Calculated properties

At the r²SCAN+rVV10 level, initially bare Si0.5Ge0.5(100), with buckled dimers (p(2×2)), after adsorbing 6.5 Br per nm² (1.23 nm² surface cell) (remark: from a provisional projection; one random arrangement of the alloy) shows an average ICOHP of the Br-Ge bonds for added Br coordinated to 1 Ge of -5.82 eV and a mean Br-Ge bond order (ICOBI) for added Br bonded to 1 Ge of 0.92.